DFT results

an isolated pair of neutral Cs and Ir atoms (lowest electronic state found, positive if the Ir end is positive) was studied in scalar-relativistic r2SCAN, where its μ at 0.9 Å separation equals 3.19 D, its μ at 1 Å separation equals -1.18 D, its μ at 1.1 Å separation equals -1.21 D, its μ at 1.2 Å separation equals -0.50 D, its μ at 1.3 Å separation equals -0.02 D and its μ at 1.4 Å separation equals 0.16 D.
Within DFT (r2SCAN), the Al$_{Ga}$–H$_{i}$ complex in β-Ga$_2$O$_3$ in C2/m (net charge +1, at the Ga lattice position having 6 O atoms 1.94 to 2.08 Å away) is found to have a q$_{Bader}$(O) averaged over 2 atoms 1.5 Å from the defect center of -1.40 e, a Bader charge of one O atom 2.0 Å from the defect center of -1.38 e, a Bader charge of one O atom 2.2 Å from the defect center of -1.31 e, a Bader charge of one Ga atom 2.5 Å from the defect center of 1.91 e, a q$_{Bader}$(Ga) averaged over 2 atoms 2.6 Å from the defect center of 1.90 e and a Bader charge of one O atom 2.8 Å from the defect center of -1.39 e.
An O atom (neighbours Zn at 1.96 Å (which has 4 O), Zn at 2.01 Å (4 O), Zn at 2.03 Å (4 O), Zn at 2.05 Å (4 O)) in a-In–Ga–Zn–O with cation ratio In:Ga:Zn = 3:1:1 (quenched structure 4, no defects, broadening of 1 eV, energy axis shifted so the ZnO peak matches experiment) was studied in r2SCAN with a full core hole (remark: not checked against measurements; a learned potential made the glass), where its oxygen K-edge photoabsorption cross section at peak 1 of 2 equals 1.55 Mb and its O K-edge absorption cross section at the 2nd of 2 peaks equals 0.43 Mb.
CH$_3$C(C)CH$_3$* on Ni(111) was studied in rev-vdW-DF2 (remark: this method missed its lab check), where its formation energy relative to CH$_4$(g) and H$_2$(g) equals 2.83 eV.
the aqueous-phase reaction between Br$_2$ and Si(OH)$_3$(SiH$_3$) forming SiBr(OH)$_3$ and SiH$_3$Br (undissociated solutes at 1 mol L⁻¹ in pure water, no explicit solvent molecules) was studied in LC-ωPBE-D3(BJ)/SMD//B3LYP-D4 (remark: checked against only a few measurements), where its Δ$_r$G(25 °C) equals -299.4 kJ/mol.
surface decomposition of NH$_3$* to NH$_2$* + H* on the Al termination of θ-CuAl$_2$(001) was studied in r2SCAN+rVV10//rev-vdW-DF2 (remark: the same calculation in rev-vdW-DF2 missed its lab check), where its activation energy (E$_a$) relative to the adsorbed reactant state equals 0.93 eV and its energy of the activated complex relative to the reactant in the gas phase equals -0.08 eV.
The reaction PH2* → PH* + H* (decomposition of an adsorbed fragment; the group's H moves to a surface Si atom that is two bonds from its site, and its P atom bonds to a surface Si atom that is two bonds from its site) at the two atoms of one dimer (Si-PH2 and Si-H) on otherwise unpassivated Si(001)-(2×1) (in-plane supercell area 2.36 nm²) was studied in rev-vdW-DF2//r2SCAN+rVV10 (remark: not checked against measurements; a bare dimer is flat rather than buckled in some state; its electronic state is in doubt), where its energy change of the reaction equals -0.11 eV.
C$_{Al}$ in Al$_7$BN$_8$ in Cm (ordered alloy, Wyckoff position 4b, coordinated by 4 N at an average distance of 1.90 Å) was studied in r2SCAN with HSE06 band edges (remark: this method missed its lab check on levels), where its zero-phonon energy for hole capture at a centre of charge -1 equals 3.08 eV, its relaxation energy for hole capture in charge state -1 equals 1.66 eV, its average phonon energy for hole capture in charge state -1 equals 39 meV, its HR factor S, lower limit (h⁺ capture, charge state -1) equals 42.0, its classical barrier ΔE$_b$ for non-radiative hole capture in the -1 charge state equals 0.31 eV and its PL band width W(300 K) for hole capture by the -1 state equals 0.75 eV.
Within r2SCAN-D4//ωB97X-D3(BJ), gaseous LiCl (name: lithium chloride) (remark: not checked against measurements) is found to have a first vertical ionization energy of 9.97 eV, an adiabatic ionization energy of 9.65 eV, a vertical electron affinity of 0.57 eV and a vertical photodetachment energy of the anion of 0.64 eV.
the gas-phase dissociative electron attachment e⁻ + ZrCl3(acac) → ZrCl3 + acac⁻ (acac: acetylacetonato) was studied in PBE0-D3(BJ)//ωB97X-D3(BJ) (remark: not checked against measurements), where its thermochemical threshold E$_{th}$(0 K) equals 2.38 eV.
the gas-phase ion-pair formation e⁻ + GeBr2 → GeBr⁺ + Br⁻ + e⁻ was studied in r2SCAN-D4//ωB97X-D3(BJ) (remark: not checked against measurements), where its thermochemical threshold E$_{th}$(0 K) equals 7.58 eV.
Within transition-state theory on PBE0-D3(BJ), the gas-phase reaction BH2(OiPr) → BH2(OH) + propene (remark: not checked against measurements) is found to have a lg(k∞/s⁻¹) at T = 200 °C of -12.9, a lg(k∞/s⁻¹) at T = 300 °C of -8.1 and a lg(k∞/s⁻¹) at T = 400 °C of -4.7.
Within rev-vdW-DF2, the dissociation of adsorbed C$_2$H$_6$ into adsorbed C$_2$H$_5$ and H on Mo/N-terminated β-Mo$_2$N(001) (remark: this method missed its lab check) is found to have an activation energy (E$_a$) relative to the adsorbed reactant state of 0.68 eV and an energy of the activated complex relative to the reactant in the gas phase of 0.34 eV.
fcc Au was studied in DFT-PBEsol (remark: not checked against measurements), where its S$_F$, summed over both spins equals 36.5 Å⁻², its average Fermi velocity equals 13.6 ×10⁵ m/s and its N(E$_F$) equals 0.284 states/(eV atom).
A Zn atom (bonded to 4 O; 3.71 Å from the defect) at interstitial H (charge +1; as a hydroxyl; nearest metals Zn at 2.4 Å, Zn at 2.6 Å, Zn at 2.9 Å, In at 2.9 Å and In at 3.4 Å) in a-In–Ga–Zn–O with cation ratio In:Ga:Zn = 1:1:2 was studied in HSE06 on r2SCAN geometries (remark: such values missed their lab check; a learned potential made the glass), where its ⁶⁷Zn NMR quadrupolar coupling parameter C_Q equals 26.8 MHz.
gaseous [Ag(OMe)]2 was studied in PBE0-D3(BJ), where its molecular dipole equals 0.00 D, its HOMO level equals -6.17 eV, its calculated E$_{LUMO}$ − E$_{HOMO}$ equals 3.96 eV, its zero-point vibrational correction equals 214.6 kJ/mol, its standard absolute molar entropy, 298 K equals 426 J/(mol K) and its harmonic vibrational frequency of the most intense IR band equals 1117 cm⁻¹.